Computed values

Within r2SCAN ΔSCF on r2SCAN+rVV10 geometries, a surface Si atom (bonded to 3 Si, and to Si of the adsorbate; 1.9 Å below the adsorbate-free surface's top heavy atom) beside reacted SiH2 (turned into ClH2Si (with Cl from the slab, on Si)) on Cl/Si(100)-(2×1) (1 ML, one Cl per dimer atom) (adsorbed at a surface density of 0.85 × 10¹⁴ per cm²) (remark: its lab check passed, but had no case like this; other products may be lower) is found to have a Si 2p3/2 BE (vs. E_vac of the adsorbate-free surface, one-point calibration to experiment) of 104.94 eV, a Si 2p3/2 binding energy shift relative to the substrate peak of 0.01 eV, a Si 2p3/2 initial-state shift vs. the substrate line of -0.09 eV and a final-state (screening) contribution to the Si 2p3/2 binding energy shift from the substrate line of 0.10 eV. A surface Si atom (bonded to O and 2 Ge, and to F of the adsorbate; 0.7 Å below the adsorbate-free surface's top heavy atom) beside reacted SF6 (split into F4S (with no bond to the surface) and 2 × F (on Si)) on OH/H-terminated Si0.5Ge0.5(100) (OH on Si and H on Ge of each dimer, alternating sides along the row) (adsorbed at a surface density of 0.82 × 10¹⁴ per cm²) was studied in r2SCAN ΔSCF on r2SCAN+rVV10 geometries (remark: its lab check passed, but had no case like this; one random arrangement of the alloy; other products may be lower), where its Si 2p3/2 BE (vs. E_vac of the adsorbate-free surface, one-point calibration to experiment) equals 105.72 eV, its Si 2p3/2 binding energy shift relative to the substrate peak equals 2.08 eV, its Si 2p3/2 initial-state shift vs. the substrate line equals 1.34 eV and its final-state (screening) contribution to the Si 2p3/2 binding energy shift from the substrate line equals 0.74 eV. Within r2SCAN ΔSCF on r2SCAN+rVV10 geometries, a surface Si atom (bonded to 3 N, and to O of the adsorbate; 0.3 Å below the adsorbate-free surface's top heavy atom; Si-N 1.70 to 1.76 Å, Si-adsorbate O 1.65 Å) beside intact adsorbed Si(OEt)4 on clean β-Si3N4(0001) slab (adsorbed at a surface density of 0.67 × 10¹⁴ per cm²) (remark: its lab check passed, but had no case like this; the surface is metastable, as it has a lower form; partly dissociated, with a bond stretched by over 18%) is found to have a Si 2p3/2 BE (vs. E_vac of the adsorbate-free surface, one-point calibration to experiment) of 107.78 eV, a Si 2p3/2 binding energy shift relative to the substrate peak of 0.97 eV, a Si 2p3/2 initial-state shift vs. the substrate line of 0.85 eV and a final-state (screening) contribution to the Si 2p3/2 binding energy shift from the substrate line of 0.12 eV. Within HSE06 ΔSCF on r2SCAN+rVV10 geometries, a surface Si atom (bonded to 4 O, and to N of the adsorbate; 1.4 Å below the adsorbate-free surface's top heavy atom) beside intact adsorbed HNMe2 on a-SiO2 (4.1 F/nm²) (adsorbed at a surface density of 0.69 × 10¹⁴ per cm²) (remark: its lab check passed, but had no case like this; one small patch, and a learned potential made the glass; the surface is metastable, as it has a lower form) is found to have a Si 2p3/2 BE (vs. E_vac of the adsorbate-free surface, one-point calibration to experiment) of 109.54 eV and a Si 2p3/2 binding energy shift relative to the substrate peak of -0.03 eV.